Computed values

Formula & Symmetry & System & Theory & Remark & Largest displacement magnitude among host-lattice atoms [Å] \\
\hline
HgBa$_2$CuO$_4$ & P4/mmm & neutral Hg self-interstitial, 32-atom simulation cell & GGA-PBEsol & - & 0.183 \\
HfTa$_3$C$_4$ & R-3m & neutral H interstitial, +3% biaxial strain in the (111) plane, 32-atom supercell & GGA-PBE & - & 0.185 \\
Pt$_2$S$_2$SeTe & Pm & neutral Te self-interstitial, 24-atom simulation cell & PBE+D3(BJ) & - & 2.777 \\
tetragonal GeO$_2$ & - & neutral Li interstitial, 24-atom simulation cell & GGA-PBEsol & - & 0.165 \\
NaH & I4/mmm & neutral H interstitial, under +0.5% of biaxial strain in the (001) plane, 32-atom cell & GGA-PBEsol & - & 0.495 \\
ZrPtSe3Te & P3m1 & neutral Zr interstitial, 24-atom cell & r2SCAN+D3(BJ) & - & 2.855 \\
hcp Ag & P63/mmc & neutral Ag interstitial, 36-atom cell & GGA-PBEsol & - & 1.445 \\
Mg$_4$GeSiO$_8$ & P3m1 & neutral O monovacancy (site 3 of 4), 28-atom simulation cell & r²SCAN & - & 0.132 \\
InAlN$_2$ & Pmn2$_1$ & neutral H interstitial, 32-atom simulation cell & GGA-PBE & - & 0.225 \\
B$_3$N$_2$P & Cm & neutral B monovacancy (site 1 of 6), 36-atom simulation cell & GGA-PBEsol & - & 0.268 \\
Na$_5$NiSO$_2$ & P4/mmm & neutral N interstitial, 36-atom simulation cell & GGA-PBEsol & - & 0.959 \\
Co4NiSi10 & P-1 & neutral Si interstitial, 30-atom cell & GGA-PBE & - & 1.951 \\
Sn3Si3N8 & P-6 & neutral N vacancy (next to 2 Si), 28-atom cell & r²SCAN & doubtful: the cell's symmetry or starting geometry may have kept it from a lower structure & 0.520 \\
MgCd2S2Se & Cm & neutral Mg interstitial, under -2.4% of biaxial strain in the (11-20) plane (on the ordered crystal's own axes), 24-atom cell & GGA-PBEsol & - & 1.737 \\
rock-salt PbTe & Fm-3m & neutral Te self-interstitial, 32-atom simulation cell & GGA-PBEsol & - & 1.308 \\
ScZnInO$_4$ & R3m & neutral O self-interstitial, 28-atom simulation cell & GGA-PBE & - & 0.814 \\